Simulation summary

formula; case; theory; remark; result
bare C54-TiSi2(001); "surface Ti atom (bonded to 8 Si, and to Al of the adsorbate; level with the adsorbate-free surface's top heavy atom) beside reacted AlHMe2 (split into C2H6Al (on Si and Ti) and H (on Si and Ti)), coverage 0.64 per nm²"; RPBE ΔSCF on r2SCAN+rVV10 geometries; "its lab check passed, but had no case like this; the thin slab distorts; the surface is metastable, as it has a lower form; other products may be lower"; Ti 2p3/2 relative binding energy (substrate line set to zero) 0.55 eV
chlorinated rutile TiO2(110), with 2.6 terminal Cl and 2.6 bridging Cl per nm²; "surface Ti atom (bonded to 5 O, and to Br of the adsorbate; 2.4 Å below the adsorbate-free surface's top heavy atom) beside reacted HBr (split into Br (on Ti) and H (on O)), adsorbed at an areal density of 0.87/nm²"; PBEsol ΔSCF on r2SCAN+rVV10 geometries; "its lab check passed, but had no case like this; the substrate's Ti line converged slowly; other products may be lower; less sure, as electrons probably drifted into a level that the hole pulls down; less sure for a transition metal in a compound"; Ti 2p3/2 relative binding energy (substrate line set to zero) -0.10 eV
bare TiN(100); "surface Ti atom (bonded to 5 N, and to Cl of the adsorbate; level with the adsorbate-free surface's top heavy atom; one of 4 alike) beside the adsorbed product of the step TaCl5 → TaCl4* + Cl*, coverage 0.86 per nm²"; RPBE ΔSCF on r2SCAN+rVV10 geometries; "its lab check passed, but had no case like this; the product may have lower forms"; Ti 2p3/2 relative binding energy (substrate line set to zero) 0.06 eV
bare cubic TaN(100), distorted; Ti atom (bonded to 4 O, and to N of the surface) of intact adsorbed Ti(OiPr)4, coverage 0.65 per nm²; r2SCAN ΔSCF on r2SCAN+rVV10 geometries; "not checked against measurements; the thin slab distorts; the surface is metastable, as it has a lower form; the slab is probably too thin, so it may be 0.4 eV off; less sure for a transition metal in a compound"; "core-level Ti 2p3/2 binding-energy shift (relative to Ti bonded to 4 O in gaseous Ti(OiPr)4, after adding the adsorbate-free surface's work function) -4.18 eV; initial-state part of the Ti 2p3/2 shift (relative to Ti bonded to 4 O in gaseous Ti(OiPr)4, after adding the adsorbate-free surface's work function) -0.47 eV; final-state (screening) part of the Ti 2p3/2 shift (relative to Ti bonded to 4 O in gaseous Ti(OiPr)4, after adding the adsorbate-free surface's work function) -3.71 eV"
amorphous HfO2 with 6.7 OH per nm²; Ti atom (bonded to 4 F, and to 2 O of the surface) of intact adsorbed TiF4, coverage 0.84 per nm²; PBEsol ΔSCF on r2SCAN+rVV10 geometries; "not checked against measurements; one small patch, and a learned potential made the glass; partly dissociated, with a bond stretched by over 18%; a bond of the surface opens; less sure, as electrons probably drifted into a level that the hole pulls down; less sure for a transition metal in a compound"; titanium 2p3/2 core-electron binding energy shift (ΔCEBE) from Ti bonded to 4 F in gaseous TiF4 -3.64 eV
dimerized (100) surface of Si0.5Ge0.5 with (2×1) periodicity and one hydrogen atom adsorbed on each dimer atom; "Ti atom (in C6H18N3Ti; bonded to 3 N, and to Si of the surface) of the adsorbed product of the step Si-H* + Ti(NMe2)4 → Si-Ti(NMe2)3* + HNMe2, adsorbed at an areal density of 0.82/nm²"; PBEsol ΔSCF on r2SCAN+rVV10 geometries; "not checked against measurements; one random arrangement of the alloy; the product may have lower forms; less sure for a transition metal in a compound"; core-level Ti 2p3/2 binding-energy shift (relative to Ti bonded to 4 N in gaseous Ti(NMe2)4) -0.34 eV
clean InP(110); "Ti atom (in Cl3Ti; bonded to 3 Cl, and to P of the surface) of the adsorbed product of the step TiCl4 → TiCl3* + Cl*, adsorbed at an areal density of 0.68/nm²"; PBEsol ΔSCF on r2SCAN+rVV10 geometries; "not checked against measurements; the product may have lower forms; less sure, as electrons probably drifted into a level that the hole pulls down; less sure for a transition metal in a compound"; titanium 2p3/2 core-electron binding energy shift (ΔCEBE) from Ti bonded to 4 Cl in gaseous TiCl4 -3.49 eV